First-principles data

formula & space group & theory & result & expt. \\
\hline
Al1 As1 Ni1 O5 & C2/c & r2SCAN+U & calculated E_gap 3.24 eV & - \\
As1 Mg6 N2 P1 & I-42m & r2SCAN+rVV10 & atomic volume 14.6 Å^3/atom & - \\
Al1 Co2 Nb1 & I4/mmm & r2SCAN & magnetization M 0.50 μB/atom & Al1 Co2 Nb1 (Fm-3m): saturation moment per atom 0.338 μB (at 4.2 or 5 K) \\
Be3 Re1 Si1 W1 & P6₃mc & r2SCAN & crystallographic density D_x 11.06 g/cm³; energy above the convex hull of competing phases 121 meV atom⁻¹; atomization energy per atom 5.53 eV/atom; electronic DOS g(E_F) 0.48 per eV per atom & - \\